Relaxed structures from a DFT study of the aqueous cleavage of the Si-Ge bond of SiH2-Ge on an edge of a ten-atom cage cut from silicon and capped with H, as on a (100) face, with Si elsewhere (a cluster model of SiGe) by OH⁻; 3 further explicit waters

They can include metastable forms and fragments. Learned potentials proposed many of the starting structures.

The reactants' complex (1 Ge, 23 H, 4 O and 9 Si atoms, charge -1, singlet), relaxed in B3LYP-D4 in a continuum of water:
37
pbc="F F F"
Si 3.31 -1.001 -1.936
Si 3.724 -0.193 0.229
Si 3.336 2.122 0.255
Si 1.112 2.579 -0.34
Si 0.683 1.728 -2.486
Si 1.082 -0.584 -2.55
Si -0.351 -1.684 -1.053
Ge 0.005 -0.808 1.147
Si 2.283 -1.243 1.754
Si -0.337 1.561 1.197
O -3.362 -2.999 0.949
O -3.522 0.94 -1.395
O -4.201 -0.535 0.651
O -3.39 0.142 3.049
H 4.23 -0.333 -2.899
H 3.58 -2.465 -1.99
H 5.144 -0.464 0.6
H 4.261 2.794 -0.701
H 3.613 2.667 1.614
H 0.892 4.056 -0.34
H -0.73 2.01 -2.864
H 1.563 2.41 -3.477
H 0.851 -1.087 -3.936
H -1.763 -1.512 -1.478
H -0.044 -3.142 -1.048
H -0.923 -1.51 2.169
H 2.547 -0.736 3.129
H 2.532 -2.712 1.755
H -1.743 1.9 0.852
H -0.067 2.07 2.57
H -3.691 -2.045 0.822
H -2.889 1.59 -1.057
H -3.778 0.377 -0.587
H -2.533 -2.903 1.44
H -5.169 -0.549 0.684
H -2.551 -0.33 3.155
H -3.705 -0.109 2.116

The products' complex (1 Ge, 23 H, 4 O and 9 Si atoms, charge -1, singlet), relaxed in B3LYP-D4 in a continuum of water:
37
pbc="F F F"
Si -3.278 -0.453 2.031
Si -2.073 1.537 2.344
Si -1.511 2.466 0.261
Si -0.252 0.992 -1.058
Si -1.536 -0.952 -1.317
Si -2.023 -1.961 0.743
Si -0.074 -2.562 1.905
Ge 1.189 -0.703 2.74
Si -0.179 1.048 3.64
Si 0.434 1.919 -3.125
O 1.851 -1.472 -3.37
O 3.114 -1.397 -0.955
O 1.658 1.102 -3.774
O 3.846 1.137 -2.182
H -3.606 -1.055 3.354
H -4.565 -0.163 1.338
H -2.918 2.503 3.111
H -2.775 2.818 -0.449
H -0.765 3.739 0.48
H 0.94 0.618 -0.245
H -2.824 -0.595 -1.98
H -0.856 -1.942 -2.2
H -2.826 -3.201 0.522
H 0.797 -3.407 1.042
H -0.473 -3.389 3.079
H 2.117 -1.222 3.866
H -0.645 0.609 4.986
H 0.65 2.27 3.835
H 0.767 3.357 -2.855
H -0.796 1.962 -3.985
H 2.584 -1.489 -1.788
H 2.476 -1.136 -0.274
H 3.71 0.319 -1.664
H 3.054 1.159 -2.787
H 0.957 -1.844 -3.347
H 1.726 -0.483 -3.557
H 2.103 -0.132 1.637

An intermediate (1 Ge, 23 H, 4 O and 9 Si atoms, charge -1, singlet), relaxed in B3LYP-D4 in a continuum of water:
37
pbc="F F F"
Si -0.641 -0.216 -3.876
Si -2.019 -0.445 -1.993
Si -2.036 1.622 -0.882
Si 0.064 2.64 -0.554
Si 1.822 2.004 -1.993
Si 1.585 -0.017 -3.166
Si 2.152 -1.801 -1.751
Ge 0.944 -1.511 0.322
Si -1.21 -2.142 -0.588
Si 0.663 2.516 1.712
O 1.236 -0.482 4.66
O 0.462 0.982 2.342
O -1.955 -0.257 2.978
O -0.501 -2.521 3.654
H -1.046 0.97 -4.686
H -0.781 -1.412 -4.758
H -3.422 -0.695 -2.449
H -2.692 1.482 0.45
H -2.872 2.578 -1.666
H -0.138 4.104 -0.794
H 1.98 3.113 -2.981
H 3.081 1.976 -1.193
H 2.472 0.078 -4.367
H 1.941 -3.067 -2.525
H 3.636 -1.716 -1.561
H 1.275 -2.933 0.968
H -2.245 -2.304 0.482
H -1.291 -3.411 -1.383
H -0.218 3.396 2.522
H 2.069 2.969 1.911
H 0.71 0.227 1.716
H -2.489 -0.293 2.17
H -0.024 -2.803 2.856
H -1.168 0.28 2.733
H 1.05 0.149 3.936
H 0.698 -1.263 4.41
H -1.093 -1.794 3.345
